DFT results

Calculations on Ca on the Si site (Ca_Si) in 3C-silicon carbide (F-43m) (1 × 10²⁰ cm⁻³ defects in the -1 charge state, 1 unpaired electron each, excluding scattering by free carriers) with r2SCAN + T-matrix and Boltzmann transport (remark: this method missed its lab check on dopants that give free carriers; the defect's scattering is probably a little low; leaves out scattering by the defect's spin or reorientation; may not be converged in the phonon mesh) yield a lattice thermal conductivity at 300 K (free paths limited by boundaries to 20 nm) of 29.5 W/(m K), a lattice thermal conductivity at 300 K (free paths limited by boundaries to 100 nm) of 63.1 W/(m K) and a lattice thermal conductivity at 300 K (free paths limited by boundaries to 1000 nm) of 103 W/(m K).